DFT results

crystal	space group	system	method	remark	result
clean tungsten (110) surface	-	Mo(CO)6 adsorbed, 1.13 nm² cell, gas at 10 Pa	transition-state theory on optB88-vdW//r²SCAN+rVV10	not checked against measurements; the adsorbed molecule has a nearly broken bond	log10 of the equilibrium fractional coverage by the intact molecule, ignoring reactions (250 °C) 0.0
transition state of the gas-phase ligand exchange Ir(acac)(CO)2 + Zn(C2H5)2 → Ir(C2H5)(CO)2 + Zn(C2H5)(acac)	-	singlet path; acac: acetylacetonate	ωB97X-D3(BJ)	-	Zn-O distance (forming bond) 3.30 Å; Zn-O Mayer bond order (forming bond) 0.00
InGaZnO4 (amorphous)	-	O atom (neighbours Ga at 1.82 Å (which has 4 O), Zn at 1.97 Å (3 O), In at 2.09 Å (5 O); 2.41 Å from the defect) at an O vacancy (charge 0; the missing O was bonded to 1 In, 1 Ga and 1 Zn; nearest metals Zn at 1.7 Å, Ga at 1.7 Å, In at 2.5 Å, Ga at 2.6 Å and In at 2.9 Å)	LAK with a full core hole on r²SCAN geometries	such values missed their lab check; a learned potential made the glass; includes a lasting rearrangement of the glass	shift of the onset of the O K-edge absorption (relative to the same atom without the defect) -0.38 eV; shift of the centroid of the O K-edge absorption (relative to the same atom without the defect) 0.22 eV
Cu	Fm-3m	random distribution of interstitial nitrogen, 5.8 per 100 lattice sites	DFT (PBEsol)	-	density 8.99 g/cm³; volume change from the perfect crystal with as many sites (uncertain by 0.5 points or more) 5.0 %